Calculated properties

Q: What does r2SCAN give for 2H delafossite AgAlO₂ (+1% axial strain in the [0001] direction)?
A: The strain energy per atom is 1.652 meV/atom and the σ_uniaxial (tensile > 0) is 4.743 GPa.